## a free-standing (100) film of 6 cation layers cut from polar orthorhombic (Pca21) HfO2, polar axis c, 1×2 cell, bare, doped with 1 Ca for Hf and 1 O vacancy per 51 Å² cell, dopants in the second cation layer
PBEsol on r2SCAN+rVV10 geometries results
remark: not checked against measurements; includes a move of the O vacancy to the surface
solution energy per Ca, taking up rock-salt CaO and giving off monoclinic HfO2: 0.425 eV per Ca
vacuum-level offset of the doped film minus that of the undoped film (dopant-side face relative to the opposite face): -0.17 eV